Si2S3Cl2 in C2/m, (001) facet by r²SCAN+rVV10 → surface energy per unit area 0.06 J m⁻²
CaNiPt4 in P-6m2 by r²SCAN → bulk elastic modulus 172 GPa
RbNaLiTlF6 in C2/c by r²SCAN → total magnetic moment per atom 0.00 μ_B/atom
LiThB4C4 in P4/mnc, (001) facet by r²SCAN (remark: on (001), next to Th) → r2SCAN activation energy for CH4 dissociation from the gas phase 0.64 eV, r²SCAN barrier height ΔE‡ for dissociating adsorbed CH4 0.88 eV, r2SCAN transition-state energy for CH4 dissociation 0.64 eV
NdCuSi in P63/mmc by r²SCAN → mean E_vac for a set of vacancies 2.11 eV
Ti3CuAu2 in P21/m by r²SCAN → highest magnetic moment on any atom 0.91 μB, μ_0M_s 0.00 T, absolute spin polarisation at the Fermi level 0.00 %, energy advantage of parallel spin alignment over the best alternative arrangement -7 meV per magnetic atom
Zn4Al2SbAsSe4 in C2 by G0W0 with spin-orbit coupling → calculated bandgap energy 1.98 eV
W2ReFeB3 in Cmcm, (114) facet by r²SCAN → surface energy per unit area 2.79 J m⁻²